Simulation summary

r2SCAN run on indium phosphide in F-43m, cubic, substitutional Ge on the In site at the In core of the undissociated 60° dislocation, Burgers vector 1/2⟨110⟩, line along ⟨110⟩, glide plane (111), core structure: glide set, with a 5/7 ring and a single period, one defect per 16.7 Å of line finished: Ge nearest-neighbour distance at the dislocation core (q = +1) = 2.33 angstrom, q_Löwdin(Ge) at the dislocation core, defect charge q = +1 = 0.35 e, core-centre distance of the minimum-energy site, charge +1 = 4.7 angstrom, Voronoi excess volume, before segregation, of its most favourable core site at charge +1 = -5.2 %